{"formula": "SrAl2O4", "sg": "P21", "case": "O vacancy", "xc": "the study of a defect in HSE06 (with r²SCAN+rVV10's lattice and size correction)", "HSE06-calculated depth ΔE of the deepest defect level from the closer of Ec and Ev [eV]": 3.00}